DFT results

Formula, Symmetry, Case, Functional, Result
SnMo2Se5, P21/c, -, r2SCAN+rVV10, volume per atom 22.7 Å^3/atom
(010)-oriented BiMn3O6 surface, "P-1, no. 2", -, r2SCAN, specific surface energy 0.65 J/m²
Fe2GaIrO6, "R3, no. 146", -, r2SCAN+U, crystallographic density Dx 7.61 g/cm^3
K2Ti5Te8, Pm, -, r2SCAN, E_hull (compound itself excluded from the hull) 48 meV/atom; electronic density of states at the Fermi level N(EF) 0.29 per eV per atom
Re2FePt, P-6m2, -, r2SCAN, compression modulus 290 GPa
Ag2GaIr, "P2_1/m, no. 11", spin-restricted, r2SCAN, crystallographic density Dx 12.50 g/cm^3; cohesive energy 4.13 eV per atom; electronic density of states at the Fermi level N(EF) 0.222 per eV per atom
CoRu2S6, "P-3, no. 147", -, r2SCAN+rVV10, formation energy -0.65 eV per atom
Co2Fe2MgZr, "Imm2, no. 44", -, r2SCAN, volume per atom 14.0 Å^3/atom
Al2CuP5Sn2, "P-4, no. 81", -, r2SCAN+rVV10, formation energy -0.36 eV per atom
O5Pd3Sn, "Pmmm, no. 47", -, r2SCAN+rVV10, crystallographic density Dx 7.47 g/cm^3; E_hull (compound itself excluded from the hull) 306 meV/atom; cohesive energy 4.20 eV per atom; electronic density of states at the Fermi level N(EF) 0.29 per eV per atom
As5La3Mo, "Pcca, no. 54", -, r2SCAN+rVV10, formation energy -1.22 eV per atom
Fe2Ge2Ho, "I4/mmm, no. 139", -, r2SCAN, volume per atom 16.5 Å^3/atom
BaWCu2, P-3, -, r2SCAN, calculated band gap 0.00 eV
CeCrMnO6Sr, "Pc, no. 7", -, r2SCAN+U, crystallographic density Dx 6.10 g/cm^3
InO3Ru, "Pnma, no. 62", -, r2SCAN+rVV10, crystallographic density Dx 7.94 g/cm^3; E_hull (compound itself excluded from the hull) 148 meV/atom; cohesive energy 4.94 eV per atom; electronic density of states at the Fermi level N(EF) 0.10 per eV per atom
Mg4TaN4, P-1, -, r2SCAN, volume per atom 11.8 Å^3/atom
(010)-oriented Al2Ge2O7 surface, "P1, no. 1", -, PBEsol, specific surface energy 1.09 J/m²
FeO6Sc3, "Ia-3, no. 206", -, HSE06, calculated direct band gap 3.86 eV; crystallographic density Dx 4.14 g/cm^3
orthorhombic iridium monosilicide, -, -, r2SCAN, magnetic moment 0.00 μ_B/atom
MgHf3Mo, P3, -, r2SCAN, magnetic moment 0.00 μ_B/atom
P4ScY3, "R-3m, no. 166", -, r2SCAN, crystallographic density Dx 4.13 g/cm^3; E_hull (compound itself excluded from the hull) 16 meV/atom; cohesive energy 5.55 eV per atom; electronic density of states at the Fermi level N(EF) 0.08 per eV per atom
MnNi2, I4/mmm, compare: mixture, LDA, volume V calculated within the local density approximation (LDA) 10.25 Å^3/atom; LDA-calculated formation enthalpy ΔHf at 0 K -0.015 eV per atom; LDA max. site moment 2.17 μB
rock-salt BaTe, Fm-3m, -, r2SCAN+rVV10, magnetic moment 0.00 μ_B/atom
LaIn3O6, P212121, -, r2SCAN, crystallographic density Dx 7.00 g/cm^3; E_hull (compound itself excluded from the hull) 24 meV/atom; cohesive energy 5.12 eV per atom